{"formula": "one Re atom on free-standing pristine monolayer h-BN", "xc": "rev-vdW-DF2 on r2SCAN+rVV10 geometries", "remark": "the same calculation in r2SCAN+rVV10 missed its lab check; a second code binds it more weakly", "E_ads at the most favorable site, referenced to the isolated atom, positive for binding [eV]": 0.19, "energy of the transition state for crossing the sheet, with the free atom as zero [eV]": 4.12}
{"formula": "am-InGaZnO4", "case": "In atom (neighbours O at 2.03, 2.12 and 2.21 Å; nearest metal Ga at 3.00 Å; 3.94 Å from the defect) with the most spin in its sphere at an O vacancy holding one H (charge 0; as H on metal; the missing O was bonded to 3 In and 1 Zn; nearest metals In at 2.1 Å, Zn at 2.3 Å, In at 2.5 Å, In at 2.8 Å and Ga at 3.0 Å)", "xc": "HSE06 on r2SCAN geometries", "remark": "a learned potential made the glass; this form is never the stable one in HSE06", "local s spin magnetization inside the PAW sphere [electrons]": 0.236, "p component of the local spin magnetization in the PAW sphere [electrons]": 0.091, "l = 2 spin population in the atom's PAW augmentation sphere [electrons]": 0.001}
{"formula": "a-HfO2 (6.7 OH/nm²)", "case": "reaction O-H* + SiH4 → O-SiH3* + H2, 1.19 nm² cell", "xc": "optB88-vdW//r2SCAN+rVV10", "remark": "not checked against measurements; one patch of a glass that a learned potential made", "reaction energy to the adsorbed products, relative to the separated reactants [eV]": -0.65, "reaction energy from the separated reactants to the separated products [eV]": -0.55, "by-product desorption energy [eV]": 0.10}
{"formula": "methylated a-SiO2 (SiOCH model) with 2.8 Si-CH3 and 1.4 OH per nm²", "case": "reaction O-[C3H9Si]* + Ru(EtCp)2 → O-Ru(EtCp)* + [C3H9Si]EtCp (Ru(EtCp)2 = bis(ethylcyclopentadienyl)ruthenium) at a full inhibitor layer of (diethylamino)trimethylsilane (bound by SiMe3(NEt2) + H* → SiC3H9* + C4H11N; 0.7 per nm²), 1.45 nm² cell, gas at 10 Pa", "xc": "transition-state theory on rev-vdW-DF2//r2SCAN+rVV10", "remark": "not checked against measurements; from a constrained structure, not a true saddle; one patch of a glass that a learned potential made; the final products' energy is unknown; the slab may have a lower form; with estimated vibrations", "log10(net TOF / s⁻¹) at 150 °C, without competing reactions": -45.2, "log10(net TOF / s⁻¹) at 250 °C, without competing reactions": -36.8, "log10(net TOF / s⁻¹) at 350 °C, without competing reactions": -31.1}
{"formula": "amorphous In-Ga-Zn oxide (In:Ga:Zn = 1:1:2)", "case": "O atom (bonded to 2 In and 2 Zn; 2.36 Å from the defect) at interstitial H (charge -1; as H on metal; nearest metals In at 1.8 Å, In at 1.9 Å, Zn at 2.2 Å, Zn at 2.9 Å and Zn at 3.2 Å)", "xc": "LAK on r2SCAN geometries", "remark": "such values missed their lab check; a learned potential made the glass; usually not the lowest form at this charge; includes a lasting rearrangement of the glass", "¹⁷O quadrupolar coupling constant C_Q [MHz]": 2.35}
{"formula": "amorphous In-Ga-Zn oxide (In:Ga:Zn = 1:2:1)", "case": "In atom (bonded to 5 O and 1 H; to 5 O without the defect; 2.01 Å from the defect) at an O vacancy holding two H (charge +2; as one H on metal and a hydroxyl; the missing O was bonded to 1 In, 2 Ga and 1 Zn; nearest metals Ga at 1.7 Å, Ga at 2.2 Å, In at 2.4 Å, Zn at 2.5 Å and Zn at 3.6 Å)", "xc": "LAK on r2SCAN geometries", "remark": "such values missed their lab check, which had only other elements; a learned potential made the glass", "¹¹⁵In nuclear quadrupole coupling constant (C_Q) [MHz]": -270}
{"formula": "(111) face of silicon with every top atom singly terminated by hydrogen and a subsequent HCl loading of 0.9 nm⁻²", "case": "recoil ejection of SiCl from the surface, kick along the outward normal to the group SiCl as a whole, which has 3 Si-Si bonds to the surface and whose Si lies 2.24 Å below the highest atom, 1.15 nm² cell at 0 K", "xc": "RPBE on r2SCAN geometries", "remark": "the same calculation in r2SCAN missed its lab check on differences between elements' cohesive energies", "energy required to fully detach neutral SiCl without re-optimisation of either fragment [eV]": 5.34}
{"formula": "4H-SiC", "sg": "P63mc", "case": "Be on Si's site next to interstitial H, 4H polytype, charge -1, nearly C3v symmetry, local vibrational mode: the highest of 4, mainly a stretch of C-H", "xc": "HSE06 at r2SCAN's lattice", "remark": "rough, as the stretch pulls hard on its neighbours", "harmonic vibrational frequency [cm-1]": 3355}
{"formula": "GaN", "case": "point defect Ge_N, charge +1, spin 1, about C3v symmetry, nucleus: Ga with 3 N at 1.94 Å and 1 Ge at 2.26 Å, 2.26 Å from the atom with the most spin", "xc": "DFT-HSE06", "remark": "the isotropic part lacks core polarization", "⁶⁹Ga principal hyperfine coupling constant (smallest in magnitude) [MHz]": -56.4, "intermediate-magnitude principal value of the ⁶⁹Ga hyperfine tensor [MHz]": -56.4, "⁶⁹Ga principal hyperfine coupling constant (largest in magnitude) [MHz]": -62.2}
{"formula": "isolated W adatom on an unsupported hBN monolayer", "xc": "DFT-HSE06", "remark": "such values missed their lab check", "(0/+) donor level above the valence band [eV]": 1.68, "Fermi-level position of the +1/0 charge-state transition, with the vacuum level as zero [eV]": -4.88, "(-/0) acceptor level above the valence band [eV]": 5.07, "Fermi-level position of the 0/-1 charge-state transition, with the vacuum level as zero [eV]": -1.50}
{"formula": "amorphous In-Ga-Zn oxide (In:Ga:Zn = 5:1:3)", "case": "In atom (neighbours O at 2.04, 2.06, 2.13, 2.15 and 2.27 Å; nearest metal In at 3.17 Å; 2.32 Å from the defect) at interstitial H (charge +1; as a hydroxyl; nearest metals In at 2.3 Å, In at 2.5 Å, In at 2.6 Å, Ga at 2.6 Å and In at 3.2 Å)", "xc": "LAK ΔSCF on r2SCAN geometries", "remark": "not checked against measurements; a learned potential made the glass; without the cell's charged background, about 0.2 eV higher per unit of positive charge", "In 3d XPS binding energy shift vs. the mean over In atoms in the defect-free film [eV]": 0.35}
{"formula": "BPSG with an atomic ratio B:P:Si = 3:2:14 (modeled as Si28B6P4O75)", "case": "one triplet O2 molecule, at one cell's bottleneck, in a ring of 7 Si, 1 B, 3 P and 11 O atoms, centred 2.42 Å from the nearest atom of the undisturbed glass, closest contact O to O 2.57 Å, at the transition state", "xc": "r2SCAN+rVV10", "remark": "the glass is a bond-switching model; the search can miss sites where the gas takes an electron or reacts", "harmonic vibrational frequency of the guest's highest mode with the glass atoms frozen [cm-1]": 1630, "2nd highest harmonic vibrational wavenumber of the guest in the rigid glass [cm-1]": 240, "3rd highest harmonic vibrational wavenumber of the guest in the rigid glass [cm-1]": 210, "rigid-host harmonic frequency ω of guest mode 4 (in descending order of frequency) [cm-1]": 140, "rigid-host harmonic frequency ω of guest mode 5 (in descending order of frequency) [cm-1]": 120}
{"formula": "cubic zinc-blende Al0.83Sc0.17N with 2.08% of the cations substituted by Y", "case": "stress-free, one quasi-random Al39Sc8YN48 cell", "xc": "DFT (LDA)", "remark": "the same calculation in HSE06 missed its lab check", "computed bandgap energy (counting any defect levels) [eV]": 2.80}
{"formula": "substitutional Si on the C site near the SiO2/4H-SiC(11-20) interface", "case": "0.3 Å into the 4H-SiC from interface 2, at a site bonded to 1 O + 3 Si", "xc": "TASK", "remark": "one site in one model; a metastable level in HSE06; includes a wider rearrangement of the stack; its depth differs with its charge; the same calculation in HSE06 missed its lab check", "ε(-1/-2) − E_VBM, 4H-SiC [eV]": 2.52}
{"formula": "Ge in place of one Nb atom 0.7 Å below the Si-terminated NbSi2(10-12) surface", "case": "Ge relaxes off the site", "xc": "r2SCAN+rVV10 on rescaled rev-vdW-DF2 geometries", "remark": "the same calculation in rev-vdW-DF2 missed its lab check on pure metals; a host atom moved far off its site", "E_sub (Ge replacing Nb, solid Ge and Nb as references) [eV]": 2.15, "energy of the impurity at this site relative to the same kind of site 4.1 Å deep (negative means more stable here) [eV]": -2.63}
{"formula": "AlH3(N(CH3)3) adsorbed on Al/Ni-terminated NiAl(110) precovered with 1.2 iPr-amd per nm²", "case": "1.64 nm² cell, iPr-amd: N,N'-diisopropylacetamidinate", "xc": "optB88-vdW//rev-vdW-DF2", "remark": "the same calculation in rev-vdW-DF2 missed its lab check on clean surfaces; the clean surface's cell may differ in width", "change in adsorption energy relative to the clean surface (positive = weaker binding) [eV]": 0.15}
{"formula": "a free-standing (101) film of 8 cation layers cut from polar orthorhombic (Pca21) Hf0.5Zr0.5O2", "case": "polar axis c, Hf and Zr in alternate planes, with 1 × (Cl⁻ added on the positive face and H⁺ added on the negative face) per 37 Å² cell", "xc": "r2SCAN+rVV10", "remark": "not checked against measurements", "average bond length d_avg in cation layer 1 counted from the face on the positive side of the polarization [angstrom]": 2.109, "average bond length d_avg in cation layer 2 counted from the face on the positive side of the polarization [angstrom]": 2.153, "average bond length d_avg in cation layer 3 counted from the face on the positive side of the polarization [angstrom]": 2.141, "average bond length d_avg in cation layer 4 counted from the face on the positive side of the polarization [angstrom]": 2.143, "average bond length d_avg in cation layer 5 counted from the face on the positive side of the polarization [angstrom]": 2.140, "average bond length d_avg in cation layer 6 counted from the face on the positive side of the polarization [angstrom]": 2.139}
{"formula": "the gas-phase reaction AlCl3(PMe3) → AlCl3 + PMe3", "xc": "a collision-limit estimate on ωB97M(2)//PBE0-D3(BJ)", "remark": "not checked against measurements", "upper bound on log10(k∞/s⁻¹) at 200 °C": 1.8, "upper bound on log10(k∞/s⁻¹) at 300 °C": 4.7, "upper bound on log10(k∞/s⁻¹) at 400 °C": 6.8}
{"formula": "a-TiO2 (4.1 OH/nm²)", "case": "reaction pyridine → C5H5N(H)* (in which the surface's O-H bond parts, with what it took from the surface in brackets), 1.46 nm² cell, gas at 10 Pa", "xc": "transition-state theory on rev-vdW-DF2//r2SCAN+rVV10", "remark": "this method missed its lab check on sticking probabilities; no saddle was found; one patch of a glass that a learned potential made; the product can fall back, so it assumes a further step that takes 1 s", "log10(net TOF / s⁻¹) at 150 °C, without competing reactions": 2.4, "log10(net TOF / s⁻¹) at 250 °C, without competing reactions": -0.5, "log10(net TOF / s⁻¹) at 350 °C, without competing reactions": -2.5, "log10(net TOF / s⁻¹) at 450 °C, without competing reactions": -3.9}
{"formula": "0°-aligned WS2/WS2 bilayer (bottom layer AbA, top layer BcB)", "case": "sites lettered from the bottom, anions in capitals, doped by two symmetric gates, carriers at 300 K, atoms held fixed", "xc": "rev-vdW-DF2 with spin-orbit coupling", "remark": "not checked against measurements", "fraction of holes in layer 1 from the bottom at p = 3×10¹³ cm⁻²": 0.47, "fraction of holes in layer 2 from the bottom at p = 3×10¹³ cm⁻²": 0.53, "fraction of holes in layer 1 from the bottom at p = 1×10¹³ cm⁻²": 0.46, "fraction of holes in layer 2 from the bottom at p = 1×10¹³ cm⁻²": 0.54, "fraction of holes in layer 1 from the bottom at p = 0.3×10¹³ cm⁻²": 0.46, "fraction of holes in layer 2 from the bottom at p = 0.3×10¹³ cm⁻²": 0.54}
{"formula": "clean (110) surface of tungsten", "case": "tetrakis(dimethylamido)hafnium adsorbed on a full inhibitor layer of ethanethiol (bound by EtSH → C2H5S* + ½ H2; 6.1 per nm²), less one molecule per cell,, 1.48 nm² cell", "xc": "r2SCAN+rVV10", "remark": "not checked against measurements", "adsorption energy for molecular (undissociated) adsorption, negative if favorable [eV]": -0.69}
{"formula": "H-containing amorphous SiBCN (8 at.% H, simulated as Si28B24N54C8H10)", "case": "reaction B-C + NH3 → B-NH2 + H-C of one molecule with one B-C bond, at one 1.55 Å bond picked as typical, with the attacked B bonded to 2 N and 1 C, and the leaving C to 2 B and 2 Si at angles of 99°, 111° and 118° to the bond", "xc": "r2SCAN on r2SCAN+rVV10 geometries", "remark": "the same calculation in r2SCAN+rVV10 missed its lab check on reaction energies; the glass is a bond-switching model; this glass's gap and easiest reactions may be those of defects", "E(product) − E(empty glass) − E(free molecule) [eV]": 0.28}
{"formula": "Mo(110) with half a monolayer of O adsorbed at three-fold hollows in a (2×1) pattern", "case": "N atom (bonded to 2 N, and to 2 Mo of the surface) of intact adsorbed benzotriazole, coverage 0.89 per nm²", "xc": "RPBE ΔSCF on r2SCAN+rVV10 geometries", "remark": "not checked against measurements", "core-level N 1s binding-energy shift (relative to N bonded to 2 N in gaseous benzotriazole, after adding the adsorbate-free surface's work function) [eV]": -1.09}
{"formula": "reaction of H3PO4 with Si(OH)3–NHBH2 (model compound for SiBN) that cleaves the Si–N linkage in aqueous solution", "case": "3 further explicit waters, etchant at 1 mol/L, direct path with no adduct", "xc": "PBE0-D3(BJ)/SMD//B3LYP-D4", "remark": "this method missed its lab check", "relative Gibbs energy of the pre-reactive complex (25 °C, separated reactants as zero) [kJ mol⁻¹]": 10.5, "free energy of activation (ΔG‡) measured from the separate reactants for replacing the Si-N bond with Si-O at 25 °C [kJ mol⁻¹]": 101.9, "Gibbs free energy of the product complex relative to the separated reactants at 25 °C [kJ mol⁻¹]": -30.5}